DFT results

SevenNet-l3i5 (machine-learned potential) predicts that MgZn5Se4Te2 in No. 157 has a volume per atom of 26 Å3/atom.

PBEsol gives Rb3KSe2 in P-4m2 an effective mass of electrons of 0.31 m_e.

HSE06 predicts that the Ni-Rh-Cu compound NiRhCu8 in No. 10 has a S-wave velocity of the polycrystalline material of 2.500 km/s and a Debye temperature from elastic constants of 364.7 K.

PET-OMat-S (machine-learned potential) predicts that PtCuZn in I4mm has a bulk modulus B of 156 GPa.

r2SCAN predicts that LiTaRuGe in F-43m has a formation enthalpy of -0.5 eV/atom.

r²SCAN0 predicts that lead tin telluride (Pb7SnTe8) in No. 123 (remark: doubtful: the k-mesh, or the interpolation on it, may be too coarse) has a calculated energy gap of 1.6 eV.

PBEsol gives Cd5SeTe4 in R3m a lowest q = 0 optical phonon frequency ν_opt (minus sign if imaginary) of 20.91 1/cm.

PET-OMAD-S (machine-learned potential) gives the Au-Zn compound AuZn5 in No. 189 (P = 7.5 GPa) a lowest q = 0 optical phonon frequency ν_opt (minus sign if imaginary) of 93.92 1/cm.